amorphous GaZnO_x (Ga/Zn = 1/2), Zn atom (neighbours O at 2.00, 2.01, 2.01 and 2.02 Å; nearest metal Zn at 3.09 Å; 4.97 Å from the defect) at an O vacancy (charge +1; the missing O was bonded to 1 Ga and 3 Zn; nearest metals Ga at 1.7 Å, Zn at 1.8 Å, Zn at 2.6 Å, Zn at 2.6 Å and Zn at 3.5 Å) by LAK on r2SCAN geometries (remark: not checked against measurements; a learned potential made the glass; the isotropic part lacks core polarization; this form is never the stable one in HSE06) => isotropic ⁶⁷Zn hyperfine coupling 11.5 MHz, principal ⁶⁷Zn hyperfine value (smallest in size) 10.7 MHz, principal ⁶⁷Zn hyperfine value (middle in size) 10.9 MHz, principal ⁶⁷Zn hyperfine value (largest in size) 13.1 MHz